formula; symmetry; case; method; remark; mean outward shift of the defect site's first shell of neighbours [Å]; largest shift of a host atom [Å]
TiCoSn; P63/mmc; neutral Ti-on-Co antisite, 36-atom cell; r²SCAN; -; 0.066; 0.252
monoclinic Pd2Te3Se; #4; neutral palladium-site vacancy (VPd) (next to 1 Se and 5 Te), 24-atom cell; r2SCAN+rVV10; -; -0.006; 0.136
KMnCl3; P-1; neutral Cl vacancy (site 1 of 3), 30-atom cell; r²SCAN; doubtful: the run may have ended in a false, metastable or unconverged electronic or spin state; 0.592; 0.615
monoclinic Co4Cu7Al; #8; neutral cobalt-site vacancy (VCo) (next to 1 Al, 4 Co and 7 Cu), 36-atom cell; GGA-PBEsol; -; -0.015; 0.142
K8Na3Tl13; R-3m; neutral K vacancy (12-fold site), 24-atom cell; r²SCAN; -; -0.105; 0.232
Ti2CoNi2Si4; P3m1; neutral Ni-on-Co antisite, 36-atom cell; r²SCAN; -; 0.027; 0.036
tetragonal La2Zn7Ga; #115; neutral zinc-site vacancy (VZn) (site 5 of 5), 30-atom cell; r²SCAN; -; -0.160; 0.206
orthorhombic Sc3NiCu2; #65; neutral scandium-on-nickel antisite defect (ScNi), 24-atom cell; r²SCAN; -; 0.183; 0.255
orthorhombic Mo12IrNiAl2; #25; neutral aluminum-site vacancy (VAl) (site 1 of 2), 32-atom cell; r²SCAN; -; -0.043; 0.066
spinel Yb2MnS4; -; neutral ytterbium-site vacancy (VYb), 28-atom cell; GGA-PBEsol; -; 0.127; 0.209
monoclinic Y2MnSi2; #12; neutral silicon-on-manganese antisite defect (SiMn), 30-atom cell; GGA-PBEsol; -; 0.048; 0.221
trigonal In2Ga4PSb5; #156; neutral antimony-on-gallium antisite defect (SbGa) (site 2 of 4), 48-atom cell; GGA-PBEsol; -; 0.298; 1.453